{"compound": "aluminum- and fluorine-doped tetragonal HfO₂ (space group P42/nmc) with Al on 12.5% of the cation sites and F on 6.25% of the anion sites", "system": "σ = 0, single SQS configuration, Hf₂₈Al₄O₆₀F₄", "method": "r²SCAN", "remark": "not checked against measurements; the tetragonal cell is distorted, and is tetragonal only on average; the cell is held, and may deform if free", "tr(ε∞)/3": 4.41}
{"compound": "aluminum and gadolinium co-doped monoclinic HfO₂ (P21/c) on 3.12% and 3.12% of cation sites respectively, with 1.56% of O sites vacant for charge compensation", "system": "σ = 0, single SQS configuration, Hf₃₀AlGdO₆₃", "method": "HSE", "remark": "not checked against measurements", "tr(ε∞)/3": 4.21}
{"compound": "polar orthorhombic (Pca21) HfO2 with V on 3.12% of the cation sites and N on 1.56% of the anion sites", "system": "stress-free, one quasi-random Hf31VO63N cell", "method": "LDA", "remark": "not checked against measurements", "tr(ε∞)/3": 5.30}
{"compound": "aluminum- and cerium-doped Pca2_1 Hf₀.₅Zr₀.₅O₂ with the two dopants on 12.5% and 6.25% of the cation sites respectively and 3.12% of the O sites vacant for charge compensation", "system": "σ = 0, single SQS configuration, Hf₁₃Zr₁₃Al₄Ce₂O₆₂", "method": "GGA-PBEsol", "remark": "not checked against measurements", "tr(ε∞)/3": 5.28}